First-principles data

formula, space group, functional, remark, energy of mixing from YVSe4 and LuVSe4 in the I41/a structure [meV/atom]
LuSe8V2Y, No. 82, r²SCAN-L, doubtful: the cell and its end members may not have kept one structure, 0.320